Calculations on oxygen vacancy with incorporated selenium near the interface between amorphous SiO2 and the amorphous InGaZnO4 beneath it (within non-crystalline InGaZnO4, 1.3 Å from interface no. 1) with r2SCAN (remark: one site in one model; the glass itself may hold the carrier; includes a wider rearrangement of the stack; an unsure charge correction; the same calculation in HSE06 missed its lab check) yield a transition level above valence band of amorphous InGaZnO4 (+4/+2) of 1.04 eV and a transition level above valence band of amorphous InGaZnO4 (+4/0) of 1.03 eV.
With TASK, we obtain for oxygen interstitial near the heterointerface of an amorphous Al2O3 film on amorphous InGaZnO4 (site in a-InGaZnO4 at 4.4 Å from interface no. 1, bound to 2 O in the +2 state and to 2 Ga plus 1 Zn in the -2 state) (remark: one site in one model; one charge is only metastable; the glass itself may hold the carrier; the defect moves or rebonds away from this site; its depth differs with its charge; the same calculation in HSE06 missed its lab check) a transition level above valence band of amorphous InGaZnO4 (+1/0) of -0.23 eV.
With HISS, we obtain for oxygen interstitial near the heterointerface of an amorphous HfO2 film on amorphous InGaZnO4 (3.2 Å into the amorphous HfO2 from interface 2, bonded to 1 Hf + 1 O at charge +2, bonded to 1 Ga + 2 In + 1 Zn at charge -2) (remark: one site in one model; a metastable level in HSE06; the glass itself may hold the carrier; the defect moves or rebonds away from this site; its depth differs with its charge; the same calculation in HSE06 missed its lab check) a transition level above valence band of amorphous InGaZnO4 (+1/0) of 0.98 eV.